Calculations on cubic lead fluoride (PbF2) [Fm-3m] with GW (G0W0 from PBEsol) yield a calculated direct gap Eg,dir of 6.580 eV. When it is measured, the band gap is 5.0 eV (CaF2 type, approximate). Calculations on monoclinic Ge2Hg3MgSe8 [C2] with GGA-PBE yield a smallest first-neighbour distance of magnesium of 2.621 Å and a d_max from Mg to its first coordination shell of 2.622 Å. With B3LYP, we obtain for Sr2HfGeO6 [Fm-3m] a calculated direct gap Eg,dir of 6.787 eV. With rigid-ion Morse (force field), we obtain for rhombohedral Ge2Mg3O8Zn [R-3m] a c44 of 78.76 GPa, a Poisson's ratio from the Hill-averaged bulk and shear moduli of 0.286, a longitudinal sound speed in the polycrystalline material of 7.796 km s⁻¹, an aggregate shear-wave velocity VS of 4.267 km s⁻¹ and a Debye temperature derived from elastic moduli of 651.4 K. Calculations on trigonal S2SeSn3 [P-3m1] with PET-OMAD-S (machine-learned potential) yield a heat of formation of -0.45 eV/atom. Calculations on monoclinic Au6Mn3Sr2 [C2/c] with GGA-PBE yield an average volume per atom of 21.2 Å³/atom. With vdW-DF, we obtain for rhombohedral Cu3ScSe3 [R-3] (pressure: 10 GPa) a hole conductivity effective mass (directional harmonic mean) of 0.307 mₑ. Calculations on orthorhombic Co3Fe4Mn [Cmm2] with MEAM (force field) yield a frequency of the lowest Γ-point optical mode (negative values denote imaginary frequencies) of 32.03 1/cm.